rutile F2Mg [No. 136], O replacing F (O(F)) by DD-RSH-CAM (remark: the carriers may be the host's own; a charge may not be stable; a further charge may be stable; this method missed its lab check) => highest stable charge 3 e
cubic CdS [No. 216], Re replacing Cd (Re(Cd)) by r²SCAN with HSE06 band edges => highest stable charge 3 e, lowest stable charge 0.00 e
B-Nb2O5 [C2/c], Cu on Nb's site by DD-RSH-CAM (remark: a further charge may be stable; this method missed its lab check) => highest stable charge 3 e, lowest stable charge -3 e
CH3 substituting for Se in freestanding monolayer 2H-MoSe2 by dielectric-dependent range-separated hybrid r²SCAN => highest stable charge 1 e, lowest stable charge -1 e
Al3As4In [No. 215], B interstitial defect (B(i)), an ordered alloy by hybrid DFT (HSE06) (remark: a charge may not be stable; a lower state may be missing; a further charge may be stable; this method missed its lab check) => highest stable charge 3 e
MgZnSe2 [P-4m2], Er on Mg's site, an ordered alloy by hybrid DFT (HSE06) (remark: this method missed its lab check) => highest stable charge 1 e, lowest stable charge 0.00 e
Ge4Se3S [P-1], interstitial O, an ordered alloy by hybrid DFT (HSE06) (remark: a further charge may be stable; a lower state may be missing; this method missed its lab check) => highest stable charge 0.00 e, lowest stable charge -2 e
rhombohedral Sb2Te3 [R-3m], interstitial Mn by r²SCAN+rVV10 with HSE06 band edges (remark: a lower state may be missing; a further charge may be stable; this method missed its lab check) => highest stable charge 2 e, lowest stable charge 1 e